We ran HSE06 on r2SCAN+rVV10 geometries on the AbC AbC stacking configuration of the parallel SnSe2-on-HfSe2 bilayer (site letters run upward, cations lowercase and anions uppercase, layers constrained to equal in-plane lattice constants) (remark: not checked against measurements) and found that its theoretical energy band gap is 1.17 eV.

We ran DFT (r2SCAN) on monoclinic P21/c ZrO2 doped with 12.5% Ce on the cation sites (Zr28Ce4O64 SQS supercell, one configuration, matched to the polar phase's (001) plane at +2% biaxial strain, own lowest-energy orientation) (remark: not checked against measurements) and found that its theoretical energy band gap (counting any defect levels) is 2.38 eV.

We ran HSE06 on r2SCAN+rVV10 geometries on lutetium and tantalum co-doped tetragonal-phase Hf0.5Zr0.5O2 (P42/nmc), at 6.25% and 6.25% of cation sites, respectively (zero external stress, random alloy modelled by one Hf14Zr14Lu2Ta2O64 SQS) (remark: not checked against measurements) and found that its theoretical energy band gap (counting any defect levels) is 5.48 eV.

When vacancy-compensated antipolar Pbca-HfO2 (6.25 cation% La, 6.25 cation% Gd, 3.12% of O sites vacant) (zero external stress, random alloy modelled by one Hf28La2Gd2O62 SQS) is calculated with DFT (LDA) (remark: not checked against measurements; 4f levels left out), the theoretical energy band gap (counting any defect levels) is 4.18 eV.

When GaN (wurtzite), Sb content 25% of cation sites (zero external stress, random alloy modelled by one Ga36Sb12N48 SQS) is calculated with DFT (LDA) (remark: the same calculation in HSE06 missed its lab check), the theoretical energy band gap (counting any defect levels) is 0.59 eV.

When wurtzite GaN with Sc on 16.7% of the cation sites ((0001) film at -1% biaxial strain, one quasi-random Ga40Sc8N48 cell) is calculated with HSE06 on r2SCAN+rVV10 geometries (remark: this method missed its lab check), the theoretical energy band gap (counting any defect levels) is 3.70 eV.

We ran HSE06 on r2SCAN+rVV10 geometries on polar orthorhombic (Pca21) HfO2 with Gd on 6.25% of the cation sites and compensating vacancies on 1.56% of the O sites ((001) film, εxx = εyy = +3%, single SQS cell (Hf30Gd2O63)) (remark: not checked against measurements; 4f levels left out) and found that its theoretical energy band gap (counting any defect levels) is 4.96 eV.

When polar orthorhombic (Pca21) ZrO2 with Bi on 18.8% of the cation sites and compensating vacancies on 4.69% of the O sites (stress-free, one quasi-random Zr26Bi6O61 cell) is calculated with hybrid DFT (HSE06) (remark: not checked against measurements; a more distorted form of the stress-free polar phase is lower), the theoretical energy band gap (counting any defect levels) is 3.68 eV.

When monoclinic ZrO2 (P21/c) alloyed with Ga and Nb at 12.5% and 12.5% of the metal sites, respectively (zero external stress, random alloy modelled by one Zr24Ga4Nb4O64 SQS) is calculated with hybrid DFT (HSE06) (remark: not checked against measurements), the theoretical energy band gap (counting any defect levels) is 4.64 eV.

When Ga-doped, O-deficient tetragonal ZrO2 (P42/nmc) with Ga on 6.25% of cation sites and compensating vacancies on 1.56% of O sites (Zr30Ga2O63 SQS supercell, one configuration, matched to the polar phase's (111) plane at -2% biaxial strain, own lowest-energy orientation) is calculated with HSE06 on r2SCAN+rVV10 geometries (remark: not checked against measurements), the theoretical energy band gap (counting any defect levels) is 5.48 eV.

When a 5-layer stack of WS2 in AbA CaC AcA CaC AcA stacking (sites labeled bottom to top, uppercase for anions and lowercase for cations) is calculated with optB86b-vdW (remark: not checked against measurements), the theoretical energy band gap is 1.09 eV.

We ran HSE06 on r2SCAN+rVV10 geometries on ZnO (wurtzite), Mg content 33.3% of cation sites ((0001) film, εxx = εyy = +2%, single SQS cell (Zn32Mg16O48)) (remark: this method missed its lab check) and found that its theoretical energy band gap (counting any defect levels) is 3.30 eV.

When Ca/Hf co-substituted wurtzite AlN with cation-site fractions of 12.5% Ca and 12.5% Hf (zero external stress, random alloy modelled by one Al36Ca6Hf6N48 SQS) is calculated with hybrid DFT (HSE06) (remark: this method missed its lab check), the theoretical energy band gap (counting any defect levels) is 2.95 eV.

When a MoSe2/WSe2/WSe2 trilayer with AbA BaB AcA stacking (bottom to top) (site letters run upward, cations lowercase and anions uppercase, layers constrained to equal in-plane lattice constants) is calculated with rev-vdW-DF2 (remark: not checked against measurements), the theoretical energy band gap is 1.05 eV.

When monoclinic ZrO2 (P21/c) alloyed with Ga and Ta at 12.5% and 12.5% of the metal sites, respectively (zero external stress, random alloy modelled by one Zr24Ga4Ta4O64 SQS) is calculated with r2SCAN+rVV10 (remark: not checked against measurements), the theoretical energy band gap (counting any defect levels) is 3.78 eV.

We ran HSE06 on r2SCAN+rVV10 geometries on polar orthorhombic (Pca21) ZrO2 with Si on 6.25% of the cation sites ((001) film at -2% biaxial strain, one quasi-random Zr30Si2O64 cell, uniform polarization reversal with the polar and spacer layers swapping roles) and found that its theoretical energy band gap (at the transition state) is 5.65 eV.

When monoclinic (P21/c) Hf0.5Zr0.5O2 with Te on 3.12% of the cation sites (stress-free, one quasi-random Zr16Hf15TeO64 cell) is calculated with r2SCAN+rVV10 (remark: not checked against measurements), the theoretical energy band gap (counting any defect levels) is 3.53 eV.

When vacancy-compensated Si-doped GaN in the layered hexagonal phase, kept flat, with 18.8% Si and 6.25% vacancies per cation site (zero external stress, random alloy modelled by one Ga36Si9N48 SQS) is calculated with DFT-PBEsol (remark: the same calculation in HSE06 missed its lab check), the theoretical energy band gap (counting any defect levels) is 1.53 eV.

When polar orthorhombic (Pca21) Hf0.5Zr0.5O2 with Mg on 3.12% of the cation sites and compensating vacancies on 1.56% of the O sites (Zr16Hf15MgO63 SQS supercell, one configuration, matched to the polar phase's (001) plane at -3% biaxial strain, own lowest-energy orientation) is calculated with DFT (r2SCAN) (remark: not checked against measurements), the theoretical energy band gap (counting any defect levels) is 4.22 eV.

When layered hexagonal (held flat) AlN with Ca on 8.33% of the cation sites and Ge on 8.33% of the cation sites (stress-free, one quasi-random Al40Ca4Ge4N48 cell) is calculated with HSE06 on r2SCAN+rVV10 geometries (remark: this method missed its lab check), the theoretical energy band gap (counting any defect levels) is 3.53 eV.

We ran HSE06 on r2SCAN+rVV10 geometries on indium and niobium co-doped tetragonal-phase ZrO2 (P42/nmc), at 3.12% and 3.12% of cation sites, respectively (zero external stress, random alloy modelled by one Zr30InNbO64 SQS) (remark: not checked against measurements) and found that its theoretical energy band gap (counting any defect levels) is 4.95 eV.

When the polar Pca2₁ phase of HfO2 with 3.12 cat.% Ta and N on 1.56% of anion sites (stress-free, one Hf31TaO63N SQS, homogeneous ferroelectric reversal along the tetragonal-mediated path) is calculated with HSE06 on r2SCAN+rVV10 geometries, the theoretical energy band gap (at the transition state) is 5.34 eV.

When wurtzite AlN with Hf on 18.8% of the cation sites and compensating vacancies on 6.25% of the cation sites (stress-free, one quasi-random Al36Hf9N48 cell, lowest unconstrained path found for polarization reversal in 48 formula units) is calculated with HSE06 on r2SCAN+rVV10 geometries, the theoretical energy band gap (at the transition state) is 3.88 eV.

When the 180° polarization domain wall on (31-40) in wurtzite-structure ZnO (IDB*, kink density 1 per 3.5 cells, wall displacement via kink migration, εxx = εyy = -1% with z along the polar axis) is calculated with HSE06 on r2SCAN+rVV10 geometries (remark: not checked against measurements; small changes of the gap are unreliable), the theoretical energy band gap (of a single domain, on the supercell's k-mesh) is 2.52 eV, the theoretical energy band gap (with the walls, on the supercell's k-mesh) is 2.52 eV, the ΔEv (relative to single domain) is 0.03 eV and the CBM relative to the single-domain CBM is 0.03 eV.

We ran HSE06 on r2SCAN+rVV10 geometries on the P21/c monoclinic phase of Hf0.5Zr0.5O2 with Lu dopants at 6.25% of cation sites and charge-neutralizing O vacancies at 1.56% of sites (Hf15Zr15Lu2O63 SQS supercell, one configuration, matched to the polar phase's (111) plane at +2% biaxial strain, own lowest-energy orientation) (remark: not checked against measurements) and found that its theoretical energy band gap (counting any defect levels) is 5.05 eV.

We ran DFT (LDA) on a 5-layer stack of InSe in AbbA BccB CaaC AbbA BccB stacking (sites labeled bottom to top, uppercase for anions and lowercase for cations) (remark: not checked against measurements) and found that its theoretical energy band gap is 0.59 eV.

We ran r2SCAN+rVV10 on monoclinic Hf0.5Zr0.5O2 of space group P21/c doped with Gd (12.5% of cation sites) and Ti (6.25% of cation sites), compensated by vacancies on 3.12% of O sites (zero external stress, random alloy modelled by one Hf13Zr13Gd4Ti2O62 SQS) (remark: not checked against measurements; 4f levels left out) and found that its theoretical energy band gap (counting any defect levels) is 3.36 eV.

We ran r2SCAN+rVV10 on the (010) 180° domain wall in orthorhombic Pca21 HfO2 (no reversal of the tetragonal pattern, no shift of the polar layers, a strained -1.5% and b strained 0% in the plane normal to the polar axis) (remark: not checked against measurements) and found that its theoretical energy band gap (of a single domain, on the supercell's k-mesh) is 4.98 eV, its theoretical energy band gap (with the walls, on the supercell's k-mesh) is 4.89 eV, its ΔEv (relative to single domain) is 0.12 eV and its CBM relative to the single-domain CBM is 0.02 eV.

We ran DFT-PBEsol on single-layer CuInP2S6 with the CuInP2S6 structure (relaxed from a polar start, dipole pointing up) (remark: not checked against measurements; another form is lower than the polar one) and found that its theoretical energy band gap is 1.72 eV.

When AlN (wurtzite) ((0001) layer biaxially strained by +3%) is calculated with HSE06 on r2SCAN+rVV10 geometries (remark: this method missed its lab check), the theoretical energy band gap is 4.99 eV.

We ran DD-PBE0 on r2SCAN+rVV10 geometries on Ca-substituted perovskite BaZrO3 (1 Ca on Ba sites per 8 formula units) (stress-free, space group Pm) (remark: not checked against measurements) and found that its theoretical energy band gap is 5.16 eV.

We ran r2SCAN+rVV10 on monoclinic (P21/c) HfO2 with uncompensated vacancies on 1.56% of the O sites (clamped to the polar phase's (111) plane at -2% biaxial strain, in its own lowest orientation, Hf32O63 cell) (remark: not checked against measurements; the monoclinic phase is strongly distorted) and found that its theoretical energy band gap (counting any defect levels) is 2.17 eV.